Calculated properties

According to HSE12s, triclinic Al4 As1 Cs4 Te7 in P1 (dopants close together) has a calculated widest gap near the Fermi level of 2.425 eV and a calculated gap between filled and empty levels of 2.425 eV.
At the r²SCAN+SOC level, monoclinic Ir5 Mo1 (1 1 0) in C2/m (10.4 Å slab) (remark: doubtful: it includes the strain energy of another functional's geometry) shows a surface energy of 3.29 J/m².
According to MACE-MPA-0+D3(BJ) (machine-learned potential), rhombohedral ordered In₀.₂Ga₀.₈P in R3m has a shear modulus (Hill average) of 38.06 GPa, a Young's modulus (Hill average) of 98.53 GPa, an elastic constant C11 of 136.8 GPa, an elastic constant C12 of 54.40 GPa, an elastic constant C13 of 47.22 GPa and an elastic constant C33 of 147.4 GPa.
According to HSE06, the Si_{As} defect (site 2 of 2) in trigonal As1 Ga2 In1 P2 in P3m1 (substitution level 1/6) has a calculated widest gap near the Fermi level of 1.266 eV and a calculated gap between filled and empty levels of 0.000 eV.
According to r2SCAN, orthorhombic C1 Fe2 (0 1 0) in Pbcm (4.9 Å slab) has a calculated band gap of 0.00 eV.
At the BEEF-vdW level, the Li_{Ag} defect in trigonal Ag1 Ga4 Zn7 in P3̄m1 (substitution level 1/4) shows a density of states within about 0.4 eV of the Fermi level of 0.277 states/eV per atom.
According to r²SCAN0, the Cu_{Ag} defect (site 1 of 3) in monoclinic Ag4 In1 S8 Y3 in C2/m (substitution level 1/8) has a calculated widest gap near the Fermi level of 2.892 eV and a calculated gap between filled and empty levels of 2.892 eV.
According to optB88-vdW, the As_{Ge} defect in rhombohedral Ge1 La2 Rh3 in R3̄m (substitution level 1/4) has a density of states within about 0.4 eV of the Fermi level of 0.544 states/eV per atom.
According to HSE06, the Ta_{Ti} defect in monoclinic Co2 Pd1 Sb4 Ti8 in C2 (substitution level 1/16) has a density of states within about 0.4 eV of the Fermi level of 0.544 states/eV per atom.
At the PBEsol level, tetragonal Bi4 Sc5 Sn1 in I4/m shows a volume of 25.9 Å³ per atom.
At the PBEsol level, the V_{Rh}⁰ defect (site 1 of 3) in tetragonal La2 Rh4 Sb3 Zr1 in P4̄m2 (pure-element reservoirs, 30-atom supercell) shows a formation energy of 0.92 eV.
According to HSE06, rhombohedral Ir1 Pt1 Rh2 (112̄0) in R3̄m (6.8 Å slab) (remark: doubtful: it includes the strain energy of another functional's geometry) has a surface energy of 2.56 J/m².